compound & system & method & remark & quadrupolar coupling constant χ of oxygen-17 [MHz] \\
\hline
monoclinic hafnium(IV) oxide & H–Zr defect pair ($\mathrm{H_{i}}$–$\mathrm{Zr_{Hf}}$), charge 0, spin 1/2, about C1 symmetry, nucleus: O with 3 Hf at 2.13 to 2.26 Å and 1 Zr at 2.17 Å, 2.17 Å from the atom with the most spin & DD-PBE0 on HSE06 geometries & this charge is never the stable one; the sign means little, as η is near 1 & 0.50 \\